Calculated properties

NiSi(010) surface (MnP prototype) with one oxygen adatom per simulation cell, 114 Å² surface cell by r²SCAN -> mean Si-O bond length between added atoms and substrate 1.70 Å
gas-phase dissociative electron attachment e⁻ + HfI(NMe2)3 → HfI(NMe2)2 + NMe2⁻ by B2GP-PLYP-D3(BJ)//ωB97X-D3(BJ) (remark: not checked against measurements) -> 0 K thermochemical threshold energy 3.93 eV
amorphous Si3N4 with 4.3 NH2 and 4.3 NH per 100 Å² of surface, reaction Mo(CO)6 → MoC6O6(NH2)* (in which the surface's Si-N bond parts, with what it took from the surface in brackets) at a full inhibitor layer of pivalic acid (bound by tBuCOOH + NH2* → C5H9O2* + NH3; 3.4 per nm²), 1.16 nm² cell, gas at 10 Pa by transition-state theory on HSE06-D3(BJ)//r2SCAN+rVV10 (remark: not checked against measurements; from a constrained structure, not a true saddle; its edge-sharing tetrahedra may be unusually reactive; one patch of a glass that a learned potential made; the slab has a lower form; with estimated vibrations) -> log10 of the rate constant from the adsorbed state in s⁻¹ at 250 °C -37.9
a-SiO2 with a surface OH coverage of 4.1 per nm², reaction O-H* + Hf(NMe2)4 → O-Hf(NMe2)3* + HNMe2 (Hf(NMe2)4 = tetrakis(dimethylamido)hafnium) at a full inhibitor layer of butyl(dimethylamino)dimethylsilane (bound by SiMe2(nBu)(NMe2) + H* → SiC6H15* + C2H7N; 2.1 per nm²), 1.45 nm² cell, gas at 10 Pa by transition-state theory on rev-vdW-DF2//r2SCAN+rVV10 (remark: not checked against measurements; from a constrained structure, not a true saddle; one patch of a glass that a learned potential made; the slab has a lower form; the true top may be higher; with estimated vibrations) -> Arrhenius activation energy referenced to the adsorbed state at 250 °C 1.27 eV, log10 of the rate constant from the adsorbed state in s⁻¹ at 250 °C -2.4, log10(k_rev/s⁻¹) at 250 °C 2.1, log10 of the reactive sticking coefficient at 250 °C -14.9
single Co adatom at a triangular-microfacet step edge (B step) on the (111) face of Cu by r2SCAN+rVV10 (remark: this method missed its lab check on metal adatoms) -> adatom adsorption energy at the lower step edge, referenced to the isolated atom (negative if bound) -3.899 eV
ruthenium (space group No. 194), random distribution of interstitial nitrogen, 6.2 per 100 lattice sites by LDA on PBEsol geometries -> DOS at EF 0.80 states/(eV atom)
InGaZnO4 (amorphous), O atom (of a hydroxyl; neighbours Zn at 1.97 Å (which has 4 O), Zn at 2.15 Å (5 O), Ga at 2.18 Å (6 O); H at 0.983 Å; 0.98 Å from the defect) at interstitial H (charge -1; as a hydroxyl; nearest metals Zn at 2.5 Å, Ga at 2.6 Å, Ga at 2.6 Å, Zn at 2.7 Å and In at 3.0 Å) by r²SCAN (remark: such values missed their lab check; a learned potential made the glass; it may ionize in a larger cell; metals trap two of the electrons, and in HSE06 such forms are almost never as stable as charge +1; includes a lasting rearrangement of the glass) -> ¹⁷O C_Q -4.57 MHz, quadrupolar asymmetry parameter ηQ 0.79
otherwise bare Si(001)-(2×1), reaction H* + H* → H2(g) (recombinative desorption) at the two atoms of one dimer (Si-H and Sn-H), 2.36 nm² cell by rev-vdW-DF2//r2SCAN+rVV10 (remark: r2SCAN+rVV10 missed its lab check on barriers; the surface rearranged as it relaxed) -> activation energy Ea 1.38 eV, reverse activation energy from the adsorbed products 0.49 eV